Computed values

P63/mmc Lu(0001) on F-43m SiC(110); r2SCAN+rVV10 with HSE06 band edges (remark: this method failed a lab check: a barrier's change between two metals on one substrate); electron injection barrier: 0.93 eV; hole injection barrier: 1.30 eV
AgMg(110) deposited on SiC(110) (zinc blende structure); r2SCAN+rVV10 with HSE06 band edges; electron injection barrier: 0.70 eV
Si(110)/Mo<sub>2</sub>C interface; r2SCAN with HSE06 band edges (remark: this method failed its lab check); electron injection barrier: 0.41 eV; hole injection barrier: 0.71 eV
Al(110)/monolayer PdSe<sub>2</sub> contact; r2SCAN+rVV10 with HSE06 band edges (remark: the sheet didn't stay whole; this method failed a lab check: a barrier's change between two contacts, against spectra); electron injection barrier: 0.799 eV; hole injection barrier: 1.446 eV